First-principles data

## Ta_W–H_ad complex in free-standing monolayer 2H-WSe2
rev-vdW-DF2 results
remark: the same atoms are lower as another defect; not checked against measurements
E_b (positive = bound) for neutral pair from neutral constituents: 1.33 eV

## Nb on Mo's site beside O on S's site in free-standing monolayer 2H-MoS2
rev-vdW-DF2 results
remark: not checked against measurements
E_b (positive = bound) for neutral pair from neutral constituents: 0.30 eV

## Ti_Mo-V_Te defect pair in a free-standing 2H-MoTe2 monolayer
HSE06 hybrid DFT results
remark: not checked against measurements
E_b (positive = bound) for neutral pair from neutral constituents: 0.38 eV